Computed values

According to DFT-PBEsol, CsAlF4 (I-4m2) has an electron effective mass of 0.53 electron masses.